First-principles data

At the RPBE//rev-vdW-DF2 level, CH2NH2* on Co/Si-terminated CoSi2(110) (remark: the same calculation in rev-vdW-DF2 missed its lab check) shows a formation energy (against CH4(g), NH3(g) and H2(g)) of 1.02 eV.
According to r²SCAN ΔSCF on r²SCAN+rVV10 geometries, a C atom (bonded to 3 H and N; 1.9 Å above the adsorbate-free surface's top heavy atom; one of 7 alike) of intact adsorbed Sn(NMe2)4 on O-precovered Ru(0001) (0.25 ML, hcp sites, 2×2) (θ = 0.99 nm⁻²) (remark: not checked against measurements; at best metastable, as a reacted form is lower; a bond of the surface opens) has a core-level C 1s binding-energy shift (relative to C bonded to 3 H and N in gaseous Sn(NMe2)4, after adding the adsorbate-free surface's work function) of -1.37 eV, an initial-state part of the C 1s shift (relative to C bonded to 3 H and N in gaseous Sn(NMe2)4, after adding the adsorbate-free surface's work function) of 0.77 eV and a final-state (screening) part of the C 1s shift (relative to C bonded to 3 H and N in gaseous Sn(NMe2)4, after adding the adsorbate-free surface's work function) of -2.14 eV.
At the r²SCAN with HSE06 band edges level, the Cu interstitial (Cu_i) in rhombohedral AlF3 (under the most favourable growth conditions for the dopant, Δμ_Cu = 0 eV relative to the elemental phase) (remark: a lower state may be missing; an unsure finite-size correction; not checked against measurements) shows a formation energy with Fermi level at valence band top (charge +3) of -5.53 eV and a formation energy with Fermi level at valence band top (charge +2) of -5.84 eV.
At the HSE06 + transition-state theory with r²SCAN prefactors level, one H atom captured in an O vacancy in a-InGaZnO_x (In:Ga:Zn = 5:1:3) (site-averaged) (remark: a learned potential made the glass; not checked against measurements; in r2SCAN it would probably ionise first at some sites) shows a log10 of the lowest-barrier hop's rate per second (charge +1, H moves among the metals, at 100 °C) of -10.9, a log10 of the lowest-barrier hop's rate per second (charge +1, H moves among the metals, at 250 °C) of -3.9 and a log10 of the lowest-barrier hop's rate per second (charge +1, H moves among the metals, at 400 °C) of -0.1.
At the r²SCAN + transition-state theory with r²SCAN vibrations level, the Al vacancy on Al-terminated L12 Al3Zr(110) (ideal cut, lowest-energy termination) (remark: this method missed its lab check on pure metals' adatoms) shows a log10 of the defect's own diffusion coefficient in cm²/s at 300 °C (across [001]) of -11.9, a log10 of the surface mass-transport diffusivity δD in cm³/s at 100 °C (across [001], stoichiometric crystal) of -30.5, a log10 of the surface mass-transport diffusivity δD in cm³/s at 300 °C (across [001], stoichiometric crystal) of -23.3 and a log10 of the surface mass-transport diffusivity δD in cm³/s at 400 °C (across [001], stoichiometric crystal) of -21.4.
According to optB88-vdW//rev-vdW-DF2, SiHOH on (110)-oriented tetragonal MoSi2 with a mixed Mo/Si terminating layer (remark: the same calculation in rev-vdW-DF2 missed its lab check) has a formation energy (against H2O(g), SiH4(g) and H2(g)) of -1.67 eV.
According to r²SCAN, a Ga atom (bonded to 4 O at 1.81 to 1.89 Å) (the 2nd highest in coupling of 3 such) in low-density a-InGaZnO4 (ρ = 5.24 g/cm³) (pristine, quenched model 1) (remark: such values missed their lab check; a learned potential made the glass) has a quadrupole coupling C_Q of ⁷¹Ga of 14.0 MHz and a field-gradient asymmetry η of 0.82.
At the ωB97M-V//ωB97X-D3(BJ) level, the gas-phase dissociative electron attachment e⁻ + RuCpEt(CO) → RuEt(CO) + Cp⁻ (remark: not checked against measurements) shows a thermochemical threshold energy at 0 K of 2.32 eV.